With DFT (PBEsol), we obtain for Ba3HfSn2O9 in P-3m1, no. 164 an ε_s of 25.
With DFT (r2SCAN), we obtain for MnFe2Al3 in Cmmm, no. 65 a formation enthalpy of -0.3 eV/atom.
With DFT (r2SCAN), we obtain for Y2C3N6 in C2/m a formation enthalpy of -1.0 eV/atom.
With hybrid DFT (HSE06), we obtain for MgAu2SiSe4 in Pmn21, no. 31 a lowest optical-branch frequency at the BZ center (negative for an imaginary mode) of 23.27 1/cm.
Calculations on Cd2Ge2AsP3 in C2, no. 5 with PET-MAD-S 1.6 (machine-learned potential) yield a Hill shear modulus of 33.21 GPa, a Hill-averaged Young's modulus of 85.65 GPa, a maximum zone-centre phonon frequency ω_max of the modelled cell of 365.4 1/cm, an energy of mixing ΔE_mix (reference states: CdGeP2 and CdGeAs2, both in space group I-42d) of 2.084 meV/atom, a Poisson's ratio ν_H in the Hill approximation of 0.290 and an isotropic aggregate V_P of 4.820 km s⁻¹.
Calculations on BaSi6N8O in Imm2, no. 44 (ε_biax = -3.6% in the (001) plane, all other strains zero) with r2SCAN+rVV10+SOC yield an E(ε) − E(0) of 48.37 meV/atom and a mean biaxial stress (tension positive) of -19.14 GPa.
Calculations on Cu2HgGeSe2Te2 in Fmm2, no. 42 (under biaxial strain of -0.8% in the (010) plane) with DFT (LDA) yield a volume per atom of 25 Å³ per atom.
With r2SCAN+D3(BJ)-ATM, we obtain for TiNbRu4Rh2Al4 in C2/m a DOS near E_F (about ±0.4 eV) of 0.268 states/eV per atom.